Calculated properties

Within RPBE on r²SCAN+rVV10 geometries, a polar Pca2_1 ZrO2(111) slab between the (0001) faces of two ruthenium electrodes shorted together (6 cation planes thick, hcp Ru strained to fit the film, abrupt single-domain model, polarization counted from cubic fluorite, with 1 O removed for each outermost cation at its top interface, polarized toward the top interface) (remark: not checked against measurements) is found to have an out-of-plane E-field in the film (negative if depolarizing) of -1.9 MV/cm.
A Zn atom (bonded to 3 O and 1 H; to 4 O without the defect; 1.72 Å from the defect) at interstitial H (charge -1; as H on metal; nearest metals Ga at 1.7 Å, Zn at 1.7 Å, Zn at 2.7 Å, Ga at 3.3 Å and Ga at 3.3 Å) in amorphous InGaZnO4 (a-InGaZnO4) was studied in LAK on r²SCAN geometries (remark: such values missed their lab check; a learned potential made the glass; usually not the lowest form at this charge; includes a lasting rearrangement of the glass; the sign means little, as η is near 1), where its C_Q (e²qQ/h) of ⁶⁷Zn equals 17.4 MHz.
Ir migration by the vacancy mechanism in Au (space group Fm-3m) (on Au's site, paired with a vacancy of Au) was studied in optB86b-vdW on r²SCAN geometries (remark: the same calculation in r2SCAN missed its lab check on differences between solutes), where its Q with thermal equilibrium vacancies equals 2.14 eV and its extrinsic diffusion activation energy (fixed vacancy concentration) equals 1.53 eV.
ZnTe:P (F-43m, [P] = 1.1×10²¹ cm⁻³, 6.25% of the Te sublattice) (periodically repeated neutral impurity, at the pure host's r2SCAN+rVV10 lattice constants, SOC not included) was studied in HSE06 on r²SCAN geometries (remark: not checked against measurements), where its number of free holes per dopant atom equals 1 and its calculated E_g (undoped host) equals 2.283 eV.
Within RPBE-D3(0) on r²SCAN+rVV10 geometries, one F atom on free-standing graphene with a six-atom hole (one ring) whose 6 rim atoms each carry one F (remark: r2SCAN+rVV10 missed the one such barrier measured; the atom probably desorbs more easily than it passes; changing places with one of the sheet's atoms may be far easier; changing places with one of the sheet's atoms is probably far easier; partly strain, at r2SCAN+rVV10's lattice constant) is found to have a penetration barrier through the sheet from the landing site of 2.55 eV.
the aqueous cleavage of the Si-O bond of SiF3-OSi(CH3)3 (a cluster model of a silylated oxide or low-k film) by water (neat H₂O, associative path, 3 added explicit H₂O) was studied in PBE0-D3(BJ)/SMD//B3LYP-D4 (remark: this method missed its lab check), where its Gibbs free energy change from the separated reactants to the product complex at 25 °C equals 23.9 kJ mol⁻¹.
An O atom (bonded to 2 In, 1 Ga and 1 Zn at 1.89 to 2.27 Å) in amorphous In-Ga-Zn oxide (In:Ga:Zn = 1:1:2) (defect-free, quenched sample 8) was studied in LAK on r²SCAN geometries (remark: such values missed their lab check; a learned potential made the glass), where its ¹⁷O quadrupolar coupling constant C_Q equals -2.63 MHz.
Within r²SCAN, a freestanding 1.04 nm thick membrane with (0001) surface orientation, made of Al3Pt2 (space group P-3m1) (slab of 10 atomic planes cleaved to leave Al 0.97 Å above the underlying Pt plane on each face, conduction along [11-20] at 300 K) (remark: not checked against measurements) is found to have a ballistic conductance divided by width (G_b/W) of 6.24 G₀/nm, a ballistic electrical conductance divided by cross-section area of 0.466 ×10¹⁵ S/m², a per-area ballistic conductance ratio (G/A)/(G/A)_bulk of 0.963 and a fraction of bulk conductivity at the same constant scattering time of 0.934.